Calculated properties

Crystal; Case; Method; Remark; Ir 4f7/2 XPS peak position on a Fermi-referenced binding-energy scale calibrated with one measured line [eV]; XPS chemical shift of Ir 4f7/2 from the substrate component [eV]
clean (111) surface of iridium; "surface Ir atom (bonded to 9 Ir, and to Al of the adsorbate; level with the adsorbate-free surface's top heavy atom) beside intact adsorbed AlMeCl2, θ = 0.98 nm⁻²"; RPBE ΔSCF on r²SCAN+rVV10 geometries; its lab check passed, but had no case like this; 60.30; -0.51